DFT results

At the DFT-LDA level, zinc-blende HgO shows a total energy with respect to the NaCl-type structure of 33.18 meV/atom.
At the HSE06 hybrid DFT level, TiC [P6$_{3}$/mmc, hexagonal] (remark: doubtful: it includes the strain energy of another functional's geometry) shows a total energy with respect to the NaCl-type structure of 474.2 meV/atom.
At the PET-OMAD-S (machine-learned potential) level, orthorhombic GeS [Pnma, orthorhombic] (remark: doubtful: it includes the strain energy of another functional's geometry) shows a total energy with respect to the NaCl-type structure of -26.00 meV/atom.
According to PET-MAD-S 1.6 (machine-learned potential), zinc-blende ZnSe [F-43m, cubic] (initial structure: zinc blende) has a total energy with respect to the NaCl-type structure of -327.1 meV/atom.